At the r2SCAN+rVV10 level, Cu11CoIn4S16 (P-4m2) shows an elastic shear modulus of 22 GPa and a modulus of elasticity in tension of 62 GPa.
At the GGA-PBEsol level, Ac4Cd3In5 (P3m1) shows an elastic shear modulus of 33 GPa and a modulus of elasticity in tension of 82 GPa.
According to r2SCAN+rVV10, monoclinic CsGa₃S₅ (P2₁/c) has an elastic shear modulus of 15 GPa and a modulus of elasticity in tension of 37 GPa.
At the r²SCAN level, orthorhombic Cs₂GeICl₃ (Pnma) shows an elastic shear modulus of 5 GPa and a modulus of elasticity in tension of 14 GPa.
According to r²SCAN, monoclinic VOF₃ (vanadium oxytrifluoride) (P2₁/c) has an elastic shear modulus of 9 GPa and a modulus of elasticity in tension of 22 GPa.
According to r²SCAN, orthorhombic Mn₃Te (Cmcm) has an elastic shear modulus of 32 GPa and a modulus of elasticity in tension of 81 GPa.
According to r2SCAN+U, 2H-copper gallium oxide has an elastic shear modulus of 63 GPa and a modulus of elasticity in tension of 168 GPa.
At the GGA-PBEsol level, rhombohedral RuCu₂Al₄ (R-3m) shows an elastic shear modulus of 82 GPa and a modulus of elasticity in tension of 204 GPa.